Computed values

PBEsol run on Hf₅C₂N₃ [I4/mmm, no. 139], (110) surface plane, 4.5 Å film finished: density of states within about 0.2 eV of the Fermi level = 0.379 states/eV per atom
LDA run on Fe₃Co [Pmma, no. 51], (100) surface plane, 4.0 Å film finished: density of states within about 0.2 eV of the Fermi level = 1.093 states/eV per atom, spin polarisation near the Fermi level = -46.60 %, largest spin moment on one atom = 2.709 μB
PBEsol run on TiMn2Sn [Ama2] finished: density of states within about 0.2 eV of the Fermi level = 0.870 states/eV per atom, spin polarisation near the Fermi level = -2.17 %, largest spin moment on one atom = 1.691 μB
PBEsol run on Ru2Pt [Immm], (001) surface, 12.2 Å film finished: density of states within about 0.2 eV of the Fermi level = 1.377 states/eV per atom
PBEsol run on TaGeSi [P3212], (0001) surface, 6.7 Å film finished: density of states within about 0.2 eV of the Fermi level = 0.746 states/eV per atom
PBEsol run on TaWS2Se2 [Pm], sheet, 2 layers finished: density of states within about 0.2 eV of the Fermi level = 0.492 states/eV per atom
r2SCAN run on fluorite-type CoSi2 [Fm-3m], (111) surface, 18.4 Å film finished: density of states within about 0.2 eV of the Fermi level = 0.453 states/eV per atom
r2SCAN run on Ti [P6/mmm] finished: density of states within about 0.2 eV of the Fermi level = 0.794 states/eV per atom, mean Fermi velocity = 2.185 10⁵ m/s
PBEsol run on PtGe₂ [Pnnm, no. 58], (010) surface plane, 6.2 Å film finished: density of states within about 0.2 eV of the Fermi level = 0.493 states/eV per atom
r2SCAN run on Ta₆Mo [C2/m, no. 12] finished: density of states within about 0.2 eV of the Fermi level = 1.040 states/eV per atom
PW91 run on WS2 [Pmn21], sheet, 2 layers finished: density of states within about 0.2 eV of the Fermi level = 0.258 states/eV per atom
PBEsol run on pyrite-type PtBi₂ [Pa3̄, no. 205], (001) surface plane, 6.7 Å film finished: density of states within about 0.2 eV of the Fermi level = 0.325 states/eV per atom
PBE run on InZrCN, (110)-oriented film, about 9 Å thick (on the ordered crystal's own axes), with Al for the outermost In finished: density of states within about 0.2 eV of the Fermi level = 0.229 states/eV per atom
RPBE run on RuCoSi₂ [P4/mmm, no. 123], (110) surface plane, 4.1 Å film finished: density of states within about 0.2 eV of the Fermi level = 0.733 states/eV per atom
WC run on TiSi2-type TiGe₂, (100) surface plane, 3.7 Å film finished: density of states within about 0.2 eV of the Fermi level = 0.749 states/eV per atom
PBEsol run on W2Mo [Fmmm], (001) surface, 13.4 Å film finished: density of states within about 0.2 eV of the Fermi level = 0.627 states/eV per atom
PBE run on RuRh [R3̄m, no. 166], (112̄0) surface plane, 6.7 Å film finished: density of states within about 0.2 eV of the Fermi level = 1.591 states/eV per atom
PBE run on Cu [Fm-3m], (110) surface, 6.3 Å film finished: density of states within about 0.2 eV of the Fermi level = 0.285 states/eV per atom
PBE run on Ni₂PdSb₄ [C2/m, no. 12], (001) surface plane, 15.9 Å film finished: density of states within about 0.2 eV of the Fermi level = 0.519 states/eV per atom
PBE run on Nb₃CN₂ [Immm, no. 71], (001) surface plane, 9.4 Å film finished: density of states within about 0.2 eV of the Fermi level = 0.463 states/eV per atom
PBEsol run on C54 TiSi₂, (100) surface plane, 6.0 Å film finished: density of states within about 0.2 eV of the Fermi level = 0.718 states/eV per atom
PBE+D3(BJ) run on SnCuO₂ [P4mm, no. 99], 2D sheet, 4 layers (remark: doubtful) finished: density of states within about 0.2 eV of the Fermi level = 0.364 states/eV per atom
PBEsol run on MoFe₂B₄ [Immm, no. 71], (001) surface plane, 12.5 Å film finished: density of states within about 0.2 eV of the Fermi level = 0.509 states/eV per atom, spin polarisation near the Fermi level = -47.68 %, largest spin moment on one atom = 1.632 μB
PBEsol run on MnP-type NiSi finished: density of states within about 0.2 eV of the Fermi level = 0.256 states/eV per atom
PBE run on Ta₂NbN₃ [Amm2, no. 38], (010) surface plane, 5.9 Å film finished: density of states within about 0.2 eV of the Fermi level = 0.561 states/eV per atom
PBE run on η2-AlCu [C2/m], (100) surface, 6.0 Å film finished: density of states within about 0.2 eV of the Fermi level = 0.438 states/eV per atom
rev-vdW-DF2 run on HfTiSe₂Te₂ [Pm, no. 6], 2D sheet, 2 layers finished: density of states within about 0.2 eV of the Fermi level = 0.317 states/eV per atom
r²SCAN+D3(BJ)-ATM run on TiMoAl₆ [C2/m, no. 12], (010) surface plane, 5.7 Å film finished: density of states within about 0.2 eV of the Fermi level = 0.546 states/eV per atom
PBE run on YNi₂Si₂ [I4/mmm, no. 139], (100) surface plane, 3.9 Å film finished: density of states within about 0.2 eV of the Fermi level = 0.780 states/eV per atom
WC run on kotulskite (PdTe) [P6₃/mmc, no. 194] finished: density of states within about 0.2 eV of the Fermi level = 0.498 states/eV per atom
PBE+rVV10L run on RuFe, (110)-oriented film, about 8 Å thick, with Ni for the outermost Ru finished: density of states within about 0.2 eV of the Fermi level = 1.247 states/eV per atom, spin polarisation near the Fermi level = -22.27 %, largest spin moment on one atom = 3.110 μB
PBEsol run on CrFeCoZn [F-43m] (remark: doubtful) finished: density of states within about 0.2 eV of the Fermi level = 1.181 states/eV per atom